First-principles data

Q: What does r²SCAN give for an fcc Cu bicrystal with substitutional Mn at its Σ5 (210)[001] symmetric tilt boundary (one Mn atom per 0.14 nm² of GB area, tension normal to the GB at 0 K, lateral lattice parameters fixed, 30-site bicrystal, minimum width 3.6 Å, GB spacing 12 Å, strain relative to the length of the clean bicrystal) (remark: not fully relaxed)?
A: The radius of the largest cavity at a strain of 21%, from its centre to the nearest nucleus is 2.6 angstrom and the maximum sideways shift between adjacent atoms at a strain of 21% is 1.5 angstrom.